Computed values

1. BN* dissociation to B* + N* over the Si-terminated C54-TiSi2(111) slab: rev-vdW-DF2 (remark: the surface itself rearranges; the barrier may be too low, as DFT didn't follow the whole path) B-N distance in the transition state (breaking bond) 2.39 Å, magnitude of the transition state's imaginary frequency (rigid slab) 255 cm-1, net Bader charge on the adsorbate in the transition state -3.41 e, zero-point correction to the forward barrier -0.05 eV
2. loss of one N atom from adsorbed NBN to the Ir(111) surface, leaving BN* and N*: rev-vdW-DF2 B-N distance in the transition state (breaking bond) 1.94 Å, magnitude of the transition state's imaginary frequency (rigid slab) 453 cm-1, net Bader charge on the adsorbate in the transition state -0.91 e, zero-point correction to the forward barrier -0.04 eV
3. BH2N(C(CH3)(NCH(CH3)2))(CH(CH3)2)* → iPr-amd* + BH2* on Co(0001), iPr-amd: N,N'-diisopropylacetamidinate: rev-vdW-DF2 B-N distance in the transition state (breaking bond) 2.39 Å, magnitude of the transition state's imaginary frequency (rigid slab) 168 cm-1, net Bader charge on the adsorbate in the transition state -0.59 e, zero-point correction to the forward barrier -0.08 eV
4. loss of one B atom from adsorbed BN(CH3)2 to the W(110) surface, leaving N(CH3)2* and B*: rev-vdW-DF2 B-N distance in the transition state (breaking bond) 2.34 Å, magnitude of the transition state's imaginary frequency (rigid slab) 245 cm-1, net Bader charge on the adsorbate in the transition state -0.91 e, zero-point correction to the forward barrier -0.07 eV
5. decomposition of adsorbed BHN(CH3)2 to adsorbed N(CH3)2 and adsorbed BH on the Mo(110) surface: rev-vdW-DF2 B-N distance in the transition state (breaking bond) 2.30 Å, magnitude of the transition state's imaginary frequency (rigid slab) 299 cm-1, net Bader charge on the adsorbate in the transition state -0.87 e, zero-point correction to the forward barrier -0.08 eV